RPBE on r2SCAN geometries predicts that dissolved Zr in MoSi2 (I4/mmm) (rich limits set by the pure elements or spontaneous vacancies, ignoring other compounds) (remark: the same calculation in r2SCAN missed its lab check; may not be converged with the cell's size; this route is in doubt) has an equilibrium activation energy for diffusion by the Mo vacancy mechanism, relative to its most stable site (Mo-rich limit) of 9.13 eV and an activation energy for Mo-vacancy-mediated diffusion at equilibrium under Si-rich conditions, referenced to the most stable site of 7.75 eV.